1. low-density amorphous structure of InGaZnO4 at 5.53 grams per cubic centimetre, O atom (bonded to 1 In, 1 Ga and 1 Zn; 3.89 Å from the defect) at interstitial H (charge -1; as a hydroxyl; nearest metals Zn at 2.4 Å, Zn at 2.5 Å, Zn at 2.6 Å, In at 3.3 Å and Ga at 3.4 Å): LAK on r2SCAN geometries (remark: such values missed their lab check; a learned potential made the glass; it may ionize in a larger cell; metals trap two of the electrons, and in HSE06 such forms are almost never as stable as charge +1; includes a lasting rearrangement of the glass; the sign means little, as η is near 1) quadrupole coupling C_Q of ¹⁷O -4.91 MHz
2. O-precovered Ru(0001) (0.25 ML, hcp sites, 2×2), N atom (bonded to H and 2 C) of intact adsorbed imidazole, adsorption density 0.99 nm⁻²: r2SCAN on r2SCAN+rVV10 geometries Bader charge of N (ground state) -1.33 e
3. 4H-carborundum, Vac_Si-Bi_Si associate, at the energy minimum of the migration path: HSE06 (remark: a rival form or path lies close; the supercell may bias an open shell's anisotropy; not checked against measurements) lowest principal value of the elastic dipole (positive if it expands the crystal) (charge +1, Fermi level at the valence band top) -14.0 eV, middle principal value of the elastic dipole (positive if it expands the crystal) (charge +1, Fermi level at the valence band top) 4.4 eV, highest principal value of the elastic dipole (positive if it expands the crystal) (charge +1, Fermi level at the valence band top) 15.2 eV
4. amorphous HfO2 surface bearing 6.7 OH groups per nm², (cyclopentadienyl)tris(dimethylamido)hafnium adsorbed on a full inhibitor layer of methanesulfonic acid (bound by MeSO3H + OH* → CH3SO3* + H2O; 4.2 per nm²), in-plane cell area 1.19 nm²: transition-state theory on HSE06-D3(BJ)//r2SCAN+rVV10 (remark: not checked against measurements; one patch of a glass that a learned potential made; with estimated vibrations) Arrhenius activation energy of molecular desorption (250 °C) 0.76 eV, log10 of the rate constant of molecular desorption in s⁻¹ (150 °C) 10.0, log10 of the rate constant of molecular desorption in s⁻¹ (250 °C) 11.8, log10 of the rate constant of molecular desorption in s⁻¹ (350 °C) 13.0
5. [Zn(C2H4NO2)(OH)(H2O)3] in aqueous solution, octahedral, singlet, ligand bound by 1 amine N and 1 carboxyl O; ligand, in any protonation state: glycinate: ωB97M-V/SMD//B3LYP-D4 with no outer waters intrinsic atomic orbital charge on Zn 1.53 e, intrinsic atomic orbital charge on the glycinate ligand -0.82 e, mean intrinsic atomic orbital charge per water ligand 0.04 e, intrinsic atomic orbital charge on the hydroxide ligand -0.85 e, intrinsic atomic orbital charge on the most positive H 0.425 e
6. wurtzite AlN with Mg on 25% of the cation sites and Ta on 12.5% of the cation sites, (0001) film at +1% biaxial strain, one quasi-random Al30Mg12Ta6N48 cell, lowest unconstrained path found for polarization reversal in 48 formula units: HSE06 on r2SCAN+rVV10 geometries (remark: not checked against measurements) switching barrier 56.9 meV per formula unit
7. the gas-phase ligand exchange Cu(Me-amd) + AlH3 → CuH + AlH2(Me-amd), Me-amd: N,N'-dimethylacetamidinate: r2SCAN-D4//ωB97X-D3(BJ) (remark: not checked against measurements) reaction enthalpy at 298 K -159.1 kJ/mol
8. wurtzite AlN [P63mc], As on Al's site, charge -1, spin 1/2, about Cs symmetry, nucleus: N with 3 Al at 1.82 to 1.83 Å, 2.49 Å from the atom with the most spin: DD-PBE0 on HSE06 geometries (remark: this charge is never the stable one) isotropic ¹⁴N hyperfine coupling a 56.4 MHz, axial ¹⁴N hyperfine coupling b (A∥ = a + 2b) 9.94 MHz, quadrupole coupling eQVzz/h of ¹⁴N 0.66 MHz, net spin on the atom (in its Voronoi cell) 0.207 electrons
9. CC(O)CHCO* → CHC(C)O* + CO* on Rh(211): RPBE//rev-vdW-DF2 (remark: not checked against measurements) reaction energy (each species adsorbed separately) -1.14 eV
10. amorphous SiO2 with 4.1 × 10¹⁴ Si-CH3 groups/cm², etch step (*O)3Si(CH3) + H2O(g) → (*O)2Si(CH3)(OH) + *OH (H2O breaking the Si-O back bond), initial coordination shell of the reacting Si: 3 O at 1.61, 1.64 and 1.66 Å plus 1 C at 1.84 Å, scissile bond 1.66 Å, supercell area 1.45 nm²: HSE06-D3(BJ)//r2SCAN+rVV10 with a ωB97M-V cluster correction (remark: r2SCAN+rVV10 missed its lab check on barriers; may include the release of crowding strain; one patch of a glass that a learned potential made; one site of one small amorphous model) activation barrier (from the adsorbed state) 1.69 eV, transition-state energy (relative to the separated reactants) 1.30 eV, reverse barrier 2.34 eV
11. N2H4 adsorbed on Mo(110) precovered with 10.7 F per nm², 1.12 nm² cell: rev-vdW-DF2 (remark: the layer has a lower arrangement that the search missed) net Bader charge on the adsorbate 0.27 e, work function change on adsorption -0.76 eV, highest harmonic wavenumber of the adsorbate 3382 cm-1
12. baddeleyite (zirconium(IV) oxide), point defect F_O, charge 0, spin 1/2, on the O site with 3 Zr at a mean 2.09 Å, about C1 symmetry, nucleus: Zr with 7 O at 2.08 to 2.27 Å, 3.25 Å from the atom with the most spin: DD-PBE0 on HSE06 geometries (remark: hardly checked against measurements for such a metal; the orbital term is left out, and may be large; the isotropic part lacks core polarization) axial ⁹¹Zr hyperfine coupling b (A∥ = a + 2b) -6.20 MHz